Within DFT-PBEsol, the band of the bend of OH bonded to two Al (the 3rd highest in wavenumber of 4 such; 2 modes per cell) at the reacting site before the step Ru(chd)(CO)3 → Ru(chd)(CO)2* + CO (chd = 1,3-cyclohexadiene) on surface-hydroxylated α-Al2O3(0001) with bridge-bonded OH at an areal density of 15.3 nm⁻² (lateral cell size 1.4 nm²) (remark: not checked against measurements; less sure, as it couples to atoms that were held; rough, from few k-points) is found to have an IR intensity per cell summed over both in-plane directions of 240 km/mol. Within DFT-HSE06, a nearest-neighbor Te_As–O_As pair in zinc-blende GaAs (charge +1, spin 1/2, about C1 symmetry, nucleus: O with 3 Ga at 1.97 to 2.02 Å, part of the defect, 3.04 Å from the atom with the most spin) (remark: this charge is never the stable one) is found to have a ¹⁷O A-tensor eigenvalue of smallest magnitude of -141 MHz, a ¹⁷O principal hyperfine coupling constant (middle by magnitude) of -141 MHz, a principal component of A(¹⁷O) with the largest absolute value of -158 MHz and a core-polarization contribution to the ¹⁷O isotropic hyperfine coupling constant of 1.12 MHz.